A surface Ga atom (bonded to 5 O; 4.4 Å below the adsorbate-free surface's top heavy atom) beside intact adsorbed BCl3 on amorphous InGaZnO4 surface at a coverage of 6.9 OH per nm² (coverage 0.86 per nm²) was studied in r²SCAN+rVV10 (remark: one small patch, and a learned potential made the glass; the surface is metastable, as it has a lower form; a bond of the surface opens), where its smallest bond length d(Ga–O) equals 1.86 Å and its maximum Ga–O bond length equals 2.01 Å.

Within r²SCAN+rVV10, a surface Ga atom (bonded to 3 O, and to Cl of the adsorbate; 0.1 Å above the adsorbate-free surface's top heavy atom; one of 2 alike) beside the adsorbed product of the step HfCl4 → HfCl3* + Cl* on bare (010)-oriented β-Ga2O3 surface (coverage 0.73 per nm²) (remark: the surface is metastable, as it has a lower form; the product may have lower forms) is found to have a smallest bond length d(Ga–O) of 1.75 Å, a maximum Ga–O bond length of 1.91 Å and a Ga(surface)-Cl(adsorbate) bond distance of 2.27 Å.

Within r²SCAN+rVV10, a Ga atom (bonded to 3 O of the surface) of the adsorbed product of the step O-H* + (O)2GaEt* → (O)3Ga* + C2H6 (earlier: GaEt3 binds at O-H and loses Et as C2H6, then the grafted group loses Et as C2H6 to another O-H) on amorphous SiO2 with 4.1 OH per nm² (coverage 0.69 per nm²) (remark: one small patch, and a learned potential made the glass; the surface is metastable, as it has a lower form; the product may have lower forms) is found to have a shortest Ga–O bond length to the surface of 1.76 Å, a length of the longest bond from gallium to surface oxygen of 1.79 Å and a height relative to the topmost heavy atom of the surface before adsorption of -0.5 Å.